First-principles data

reaction step from MoF5* and BH2* to MoF4* and BH2F* on the Mo(110) facet; rev-vdW-DF2 (remark: this method missed its lab check; the saddle is only one stage's, and another may be higher; DFT didn't follow the whole path); activation barrier from the separately adsorbed reactants 0.79 eV
aqueous equilibrium N2H6²⁺ ⇌ N2H5⁺ + H⁺, ligand, in any protonation state: hydrazine; PBE0-D3(BJ)/SMD//B3LYP-D4 with 12 explicit outer waters (remark: the method's mean absolute error on like measurements is 1.6 log units); pKa at 25 °C -1.3
bond scission in CH3NH2* yielding CH3NH* + H* on Si-terminated TiSi(210) (axes chosen so that b < c < a); r²SCAN+rVV10//rev-vdW-DF2 (remark: not checked against measurements); reaction energy (each species adsorbed separately) 0.29 eV
Ge(001)-2×1 with adsorbed H on all spectator sites, band of the antisymmetric Si-H stretch of SiH3 bonded to Ge (4 modes per cell) at the reacting site after the step Si2H6(g) → SiH3* + SiH3* (at the two atoms of one dimer (bare Ge and bare Ge)), 2.6 nm² surface cell; r²SCAN+rVV10 (remark: the product may have lower forms); mean length of the stretching bonds 1.485 Å; Cartesian force constant between the bond's two atoms (along the bond) 16.7 eV/Å²
separation of gas-phase Cu(C2H4) into neutral Cu and C2H4 fragments; B2GP-PLYP-D3(BJ)//ωB97X-D3(BJ) (remark: not checked against measurements); bond dissociation energy at 0 K 0.22 eV
(0001) surface of β-Si3N4 covered by 6.0 NH2 and 6.0 NH per nm², reaction N-H* + SiH(NMe2)3 → N-SiH(NMe2)2* + HNMe2 (first ligand exchange), 1.50 nm² supercell; HSE06-D3(BJ)//r²SCAN+rVV10 (remark: r2SCAN+rVV10 missed its lab check on barriers); activation barrier (from the adsorbed state) 1.47 eV; transition-state energy (relative to the separated reactants) 0.80 eV; reverse barrier (from the adsorbed products) 1.78 eV; overall barrier (largest rise from any state to a later one, desorption included) 1.47 eV
a single Cu adatom at an A step (with a square microfacet), with Sn in every second site of its edge, of Cu(111); transition-state theory on RPBE with r²SCAN+rVV10's prefactor (remark: the same calculation in r2SCAN+rVV10 missed its lab check on barriers; the adatom is metastable, as it's lower once it enters or rearranges the surface; the added element's arrangement is assumed); rate per path of hopping along the step's foot (25 °C) 7e+08 s⁻¹; rate per path of hopping along the step's foot (100 °C) 3.8e+09 s⁻¹; rate per path of hopping along the step's foot (250 °C) 2.6e+10 s⁻¹; rate per path of hopping along the step's foot (400 °C) 7.7e+10 s⁻¹
amorphous GaZnO_x (Ga/Zn = 1/2), Zn atom (neighbours O at 1.93, 1.97 and 2.03 Å; nearest metal Zn at 2.78 Å; 1.8 Å from the defect) at an O vacancy (charge +1; the missing O was bonded to 4 Zn; nearest metals Zn at 1.8 Å, Zn at 2.2 Å, Zn at 2.2 Å, Zn at 2.5 Å and Zn at 3.3 Å); LAK on r²SCAN geometries (remark: not checked against measurements; a learned potential made the glass; it may ionize in a larger cell; the isotropic part lacks core polarization; this form is never the stable one in HSE06); isotropic ⁶⁷Zn hyperfine coupling 190 MHz; principal ⁶⁷Zn hyperfine value (smallest in size) 183 MHz; principal ⁶⁷Zn hyperfine value (middle in size) 186 MHz; principal ⁶⁷Zn hyperfine value (largest in size) 201 MHz